Computed values

With r2SCAN+rVV10//rev-vdW-DF2, we obtain for RuHOF3/Ru(0001) (remark: the same calculation in rev-vdW-DF2 missed its lab check) a formation energy (against Ru(s), HF(g), H2O(g) and H2(g)) of -0.60 eV.

Calculations on oxygen interstitial in a-InGaZnO4 (at a site where it rests at charge 0 as a peroxide ion, with O bonded to Ga at 1.96 Å, Zn at 2.07 Å, In at 2.38 Å, and O bonded to Ga at 2.05 Å, Ga at 2.12 Å, In at 2.38 Å, Fermi level at the conduction band minimum, against ½O2) with HSE06 (relaxed in HSE06) (remark: a learned potential made the glass; not checked against measurements, and a related check on crystals missed; one site in one model) yield a formation energy (charge 0) of 0.76 eV.

Calculations on SiF2CH3 adsorbed on Si-terminated C54-TiSi2(111) with rev-vdW-DF2 (remark: this method missed its lab check) yield a formation energy (against CH4(g), SiH4(g), HF(g) and H2(g)) of -2.80 eV.

Calculations on cyclo[C(O)CCHCH2CCHCHCH2] adsorbed on Rh(211) with rev-vdW-DF2 (remark: this method missed its lab check) yield a formation energy (against H2O(g), CH4(g) and H2(g)) of 7.86 eV.

With HISS, we obtain for O vacancy near the amorphous Al2O3/amorphous InGaZn4O7 interface (d = 2.2 Å into a-InGaZn4O7 from interface 1, 4 Zn nearest neighbors, EF − EV(a-InGaZn4O7) = 0, O2-molecule chemical potential) (remark: one site in one model; a lower structure may be missing; not checked against measurements) a formation energy (charge +2) of -0.67 eV.

Calculations on CH3NCH adsorbed on the NiSi (010) facet terminated by nickel and silicon (b axis shortest, c axis longest) with rev-vdW-DF2 (remark: this method missed its lab check) yield a formation energy (against CH4(g), NH3(g) and H2(g)) of 1.35 eV.

Calculations on an O vacancy near the interface of SiO2 on the polar faces of 4H-SiC (4.0 Å into the amorphous SiO2 from interface 1, the Si face, (0001), of 4H-SiC against SiO2, at a site bonded to 2 Si, Fermi level at the VBM of 4H-SiC, against O2 molecules) with HSE (remark: one site in one model; a nearby site is lower; a lower state of another sort isn't counted; not checked against measurements) yield a formation energy (charge +2) of 6.29 eV.

Calculations on NbCp(CO)3 adsorbed on Si-terminated NbSi2(10-12) with r2SCAN+rVV10//rev-vdW-DF2 (remark: the same calculation in rev-vdW-DF2 missed its lab check; the surface itself rearranges) yield a formation energy (against Nb(s), CH4(g), H2O(g) and H2(g)) of 9.94 eV.

Calculations on SiICH3 adsorbed on Si-terminated tetragonal MoSi2(112) with r2SCAN+rVV10//rev-vdW-DF2 (remark: the same calculation in rev-vdW-DF2 missed its lab check) yield a formation energy (against CH4(g), SiH4(g), HI(g) and H2(g)) of -1.50 eV.

With r²SCAN, we obtain for O_i point defect near the interface of a-Al2O3 on a-InGaZnO4 (3.9 Å into the amorphous InGaZnO4 from interface 1, bonded to 1 Ga + 2 O at charge +2, bonded to 1 Ga + 2 In at charge -2, Fermi level at the VBM of amorphous InGaZnO4, against O2 molecules) (remark: one site in one model; not checked against measurements) a formation energy (charge 0) of 0.78 eV, a formation energy (charge -1) of 1.50 eV and a formation energy (charge -2) of 2.35 eV.

With r2SCAN+rVV10//rev-vdW-DF2, we obtain for W(C2H5)F/W(110) (remark: the same calculation in rev-vdW-DF2 missed its lab check) a formation energy (against W(s), CH4(g), HF(g) and H2(g)) of -0.17 eV.

With HISS, we obtain for O interstitial in 2:1:1 (In:Ga:Zn) amorphous In-Ga-Zn oxide (at a site where it rests at charge 0 as a peroxide ion, with O bonded to In at 2.19 Å, In at 2.19 Å, and O bonded to Zn at 1.94 Å, Zn at 2.04 Å, Fermi level at the conduction band minimum, against ½O2) (remark: a learned potential made the glass; not checked against measurements, and a related check on crystals missed; a single hole may be bound too weakly; one site in one model) a formation energy (charge -1) of 0.17 eV.

With RPBE//rev-vdW-DF2, we obtain for SiHCl/Mo(110) (remark: the same calculation in rev-vdW-DF2 missed its lab check) a formation energy (against SiH4(g), HCl(g) and H2(g)) of -2.15 eV.

With r2SCAN+rVV10//rev-vdW-DF2, we obtain for SiHCl2 on the Co/Si-terminated (100) surface of CoSi at an initial Cl coverage of 8.5 atoms nm⁻² (lateral cell area: 1.17 nm²) (remark: the same calculation in rev-vdW-DF2 missed its lab check on clean surfaces; the surface itself rearranges; the energy of spin polarization is rev-vdW-DF2's; the layer rearranges into a higher form than its reference, and a lower one may exist; the slab's lower magnetic state isn't used) a formation energy (against HCl(g), SiH4(g) and H2(g)) of -0.71 eV and a change in adsorption energy from the clean surface (positive if weaker) of 2.70 eV.

Calculations on one excess H2O in molecular or dissociated (2 OH) form in a-InGaZnO (In/Ga/Zn = 3/1/2) (mean over sites beside voids, Fermi level at the conduction band minimum, against water vapour) with HSE06 (relaxed in HSE06) (remark: a learned potential made the glass; not checked against measurements, and a related check on crystals missed; without dispersion) yield a formation energy (charge 0, as two hydroxyls) of -0.95 eV and a formation energy (charge 0, as a whole molecule) of -0.29 eV.

With r2SCAN+rVV10//rev-vdW-DF2, we obtain for the adsorbed Ta(NH3)F species on the N-terminated (10-11) facet of ε-phase TaN (remark: the same calculation in rev-vdW-DF2 missed its lab check) a formation energy (against Ta(s), HF(g), NH3(g) and H2(g)) of -2.94 eV.

With HISS, we obtain for an interstitial H2 molecule in amorphous In-Ga-Zn oxide (In:Ga:Zn = 1:3:6) (EF at the conduction band minimum, H2 gas reservoir, average for sites adjoining voids) (remark: a learned potential made the glass; not checked against measurements) a formation energy (charge 0, where H2 stays whole) of 0.09 eV.

Calculations on CH3C(O)CHC(CH2)O adsorbed on Co(0001) with rev-vdW-DF2 (remark: this method missed its lab check) yield a formation energy (against CH4(g), H2O(g) and H2(g)) of 4.45 eV.

Calculations on interstitial oxygen in amorphous indium zinc oxide (In:Zn = 2:1) (at a site where it rests at charge 0 as a peroxide ion, with O bonded to In at 2.22 Å, In at 2.25 Å, and O bonded to In at 2.22 Å, In at 2.31 Å, Zn at 2.40 Å, Fermi level at the conduction band minimum, against ½O2) with r²SCAN (remark: a learned potential made the glass; not checked against measurements, and a related check on crystals missed; one site in one model) yield a formation energy (charge 0) of 0.47 eV and a formation energy (charge -2) of -0.22 eV.

With RPBE//rev-vdW-DF2, we obtain for adsorbed Ti[N(CH3)2]3 on the aluminum-terminated (110) surface of Al3Ti (remark: the same calculation in rev-vdW-DF2 missed its lab check) a formation energy (against Ti(s), CH4(g), NH3(g) and H2(g)) of 5.26 eV.

Calculations on Al(N(CH3)2)Cp adsorbed on Al-terminated γ-TiAl(110) with rev-vdW-DF2 (remark: this method missed its lab check) yield a formation energy (against Al(s), CH4(g), NH3(g) and H2(g)) of 5.33 eV.

With r2SCAN+rVV10//rev-vdW-DF2, we obtain for the cyclo[CCCHCHCHCH] surface species on iridium (111) (remark: the same calculation in rev-vdW-DF2 missed its lab check) a formation energy (against CH4(g) and H2(g)) of 6.61 eV.

Calculations on adsorbed CH2OH on Si-terminated NiSi2(111) with rev-vdW-DF2 (remark: this method missed its lab check) yield a formation energy (against CH4(g), H2O(g) and H2(g)) of 0.82 eV.

With rev-vdW-DF2, we obtain for CHNH2/t-WSi2(112) (Si-terminated) (remark: this method missed its lab check; the surface itself rearranges) a formation energy (against CH4(g), NH3(g) and H2(g)) of 1.11 eV.